DFT results

According to rev-vdW-DF2, the reaction MoH(Cp)* → MoH* + (Cp)* on Mo(110) has a Mo-C distance in the transition state (breaking bond) of 3.42 Å, a magnitude of the transition state's imaginary frequency (rigid slab) of 112 cm-1, a net Bader charge on the adsorbate in the transition state of -1.28 e and a zero-point correction to the forward barrier of 0.00 eV.